Computed values

rutile GeO2 in P42/mnm, vacancy of Ge, net spin 2 μB at charge 0 and 1 μB at charge -1 by hybrid DFT (HSE06) (remark: the same atoms are lower as another defect) -> ΔQ (0/-1) 2.24 amu^½ Å, largest atomic displacement between the 0 and -1 charge states 0.16 Å
SiHCl₂–Cl bond-breaking step SiHCl₃* → SiHCl₂* + Cl* on Si-terminated TaSi₂(10-12) with 3.9 N(CH₃)₂ nm⁻² preadsorbed, 1.53 nm² cell by harmonic transition-state theory on RPBE//rev-vdW-DF2 (remark: the barrier may be too low, as DFT didn't follow the whole path; the reactant is unbound in this method, so this means little) -> log10 of the rate constant of the forward reaction in s⁻¹ at 200 °C -5.4, log10 of the rate constant of the forward reaction in s⁻¹ at 300 °C -2.2, log10 of the rate constant of the forward reaction in s⁻¹ at 400 °C 0.1
protonolysis reaction SiCl₂(CH₃)₂(g) + HCl(g) → SiCl₃CH₃(g) + CH₄(g) by ωB97X-D3(BJ) -> reaction entropy ΔS_r (298 K, 1 bar) -9.8 J/(mol K), change in zero-point energy on reaction 7.3 kJ mol⁻¹
hydroxylated hexagonal La2O3(0001), with 10.0 OH per nm², band of the bend of OH bonded to two La (the highest in wavenumber of 3 such; one mode per cell) at the reacting site before the step O-H* + MoO2Cl2 → O-MoO2Cl* + HCl, 1.2 nm² cell by rev-vdW-DF2 (remark: not checked against measurements; one of several forms of this termination) -> IR intensity per cell with the field normal to the surface 1.3 km/mol
rock-salt magnesium monoxide, Tc incorporated on the Mg sublattice (TcMg), net spin 3 μB at charge +2 and 2 μB at charge +1 by HISS (remark: the carrier changes its orbital on the way; from an extrapolated curve; such barriers missed their lab check, and real ones can be far lower) -> classical electron capture barrier at charge +2 from the configuration coordinate diagram 2.06 eV
a-Ga-Zn-O (cation ratio Ga:Zn = 1:5), Ga atom (bonded to 4 O; 1.84 Å from the defect) at an O vacancy (charge +2; the missing O was bonded to 1 Ga and 2 Zn; nearest metals Ga at 1.8 Å, Zn at 2.1 Å, Zn at 2.5 Å, Zn at 3.2 Å and Zn at 3.6 Å) by DFT (r2SCAN) (remark: not checked against measurements; a learned potential made the glass; without the cell's charged background, about 0.2 eV higher per unit of positive charge; with the core hole its sign may differ) -> initial-state gallium 1s core-electron binding energy minus its mean value in the film without defects 0.24 eV, Ga 1s binding energy shift without final-state effects, relative to the same atom in the absence of the defect 0.40 eV
amorphous In-Ga oxide (In:Ga = 1:2), O atom (bonded to 3 Ga at 1.80 to 1.98 Å), defect-free, quenched sample 4 by DFT (r2SCAN) (remark: such values missed their lab check; a learned potential made the glass) -> C_Q(¹⁷O) 4.63 MHz, quadrupole asymmetry parameter η 0.89
gaseous S2Cl2, name: disulfur dichloride by binary-encounter-Bethe (BEB) theory on G0W0 levels//ωB97X-D3(BJ) (remark: not checked against measurements) -> electron-impact TICS at 12 eV 0.609 Å², electron-impact TICS at 15 eV 2.39 Å², electron-impact TICS at 20 eV 5.88 Å², electron-impact TICS at 30 eV 10.4 Å², electron-impact TICS at 50 eV 13.7 Å², electron-impact TICS at 70 eV 14.1 Å²
atomic Al adsorbed on Al/Cu-terminated η2-CuAl(001) (axes b < c < a) by r2SCAN+rVV10//rev-vdW-DF2 (remark: the same calculation in rev-vdW-DF2 missed its lab check) -> formation energy referenced to solid Al 0.38 eV
low-density a-InGaZnO₄ model with ρ = 5.53 g·cm⁻³, O atom (neighbours Ga at 1.84 Å (which has 4 O), Ga at 1.85 Å (4 O), In at 2.17 Å (3 O); 2.86 Å from the defect) at an O vacancy holding one H (charge 0; as H on metal; the missing O was bonded to 4 In; nearest metals In at 2.2 Å, In at 2.3 Å, In at 2.6 Å, In at 2.7 Å and Ga at 3.6 Å) by LAK on r2SCAN geometries (remark: not checked against measurements; a learned potential made the glass; this form is never the stable one in HSE06) -> isotropic component of the ¹⁷O hyperfine tensor -110 MHz, principal ¹⁷O hyperfine coupling constant of smallest magnitude -99.0 MHz, ¹⁷O HFC tensor principal value of intermediate magnitude -99.0 MHz, principal ¹⁷O HFCC (largest in magnitude) -132 MHz
freestanding (101)-oriented Hf₀.₅Zr₀.₅O₂ thin film 8 cation layers thick, cut from the ferroelectric orthorhombic Pca2_1 phase, polar axis c, Hf and Zr in alternate planes, at -3% biaxial strain, with 1 × (OH⁻ added on the positive face and H⁺ added on the negative face) per 35 Å² cell by r2SCAN on r2SCAN+rVV10 geometries (remark: not checked against measurements; the bare film is only metastable) -> adsorption energy ΔE_ads of H₂O on the bare slab, normalized per pair of surface charges added (negative if stabilizing) -3.694 eV
cubic In2O3, Er on In's site, C2-symmetric In site, charge +2, no free-carrier scattering, 1e20 defects/cm³ by HSE06 (partly with r2SCAN force constants) + T-matrix and Boltzmann transport (remark: the same calculation in r2SCAN missed its lab check on dopants that give free carriers; the defect's scattering is probably a little low) -> mode-averaged phonon-defect scattering rate at ν = 0.5 THz 0.058 ns⁻¹, mode-averaged phonon-defect scattering rate at ν = 1 THz 0.92 ns⁻¹, mode-averaged phonon-defect scattering rate at ν = 1.5 THz 5.0 ns⁻¹, mode-averaged phonon-defect scattering rate at ν = 2 THz 21 ns⁻¹, mode-averaged phonon-defect scattering rate at ν = 3 THz 100 ns⁻¹, mode-averaged phonon-defect scattering rate at ν = 4 THz 93 ns⁻¹
amorphous In-Ga-Zn oxide (In:Ga:Zn = 3:2:1), Ga atom (bonded to 4 O at 1.86 to 1.91 Å), defect-free, quenched sample 5 by HSE06 on r2SCAN geometries (remark: such values missed their lab check; a learned potential made the glass) -> gallium-71 quadrupolar coupling C_Q 13.3 MHz
m-zirconium(IV) oxide, Ni incorporated on the Zr sublattice (NiZr), charge -1, spin 1/2, about C1 symmetry, nucleus: O with 3 Zr at 2.13 to 2.39 Å and 1 Ni at 2.19 Å, 2.19 Å from the atom with the most spin by r2SCAN on HSE06 geometries -> eQV_zz/h at the ¹⁷O nucleus -2.97 MHz, atomic spin population (Voronoi partitioning) -0.015 electrons
Ti(N(CH3)2)4 adsorbed on Si-terminated C54-TiSi2(111) precovered with 3.9 N(CH3)2 per nm², 1.82 nm² cell by r2SCAN+rVV10//rev-vdW-DF2 (remark: the same calculation in rev-vdW-DF2 missed its lab check on clean surfaces; the search may have missed a lower arrangement of the layer; it binds differently on the clean surface) -> E_ads − E_ads(clean surface), positive if weaker 1.39 eV
amorphous In-Ga-Zn oxide (In:Ga:Zn = 1:3:2), O atom (bonded to 1 In and 2 Ga; 3.36 Å from the defect) at an O vacancy with one H 3.8 Å away (charge -1; as H on metal; the missing O was bonded to 3 Ga; the metals nearest to the vacant site are Ga at 1.4 Å, In at 2.1 Å, Zn at 2.4 Å, Ga at 3.3 Å and Ga at 3.4 Å) by DFT (r2SCAN) (remark: such values missed their lab check; a learned potential made the glass; metals trap two of the electrons, and in HSE06 such forms are almost never as stable as charge +1) -> C_Q(¹⁷O) 5.53 MHz, quadrupole asymmetry parameter η 0.21